DFT results

When the gas-phase formation of Y(SiHCl$_2$)Cl$_2$ and HCl from YCl$_3$ and SiH$_2$Cl$_2$ by silylation is calculated with ωB97X-D3(BJ), the length of the reacting Y–Cl bond in the first reactant is 2.43 angstrom, the Mayer bond order of the reacting Y-Cl bond in the first reactant is 1.02, the Hirshfeld partial charge on the Y atom of the first reactant is 0.87 e, the length of the hydrogen–silicon bond that reacts in the second reactant is 1.47 angstrom and the Mayer bond order of the second reactant's reacting hydrogen–silicon bond is 0.94.
When the gas-phase formation of YHCl$_2$ and SiCl(CH$_3$)$_3$ from YCl$_3$ and SiH(CH$_3$)$_3$ via ligand exchange is calculated with ωB97X-D3(BJ), the length of the reacting Y–Cl bond in the first reactant is 2.43 angstrom, the Mayer bond order of the reacting Y-Cl bond in the first reactant is 1.02, the Hirshfeld partial charge on the Y atom of the first reactant is 0.87 e, the length of the silicon–hydrogen bond that reacts in the second reactant is 1.49 angstrom, the Mayer bond order of the second reactant's reacting silicon–hydrogen bond is 0.94 and the Hirshfeld partial charge on the Si atom of the second reactant is 0.36 e.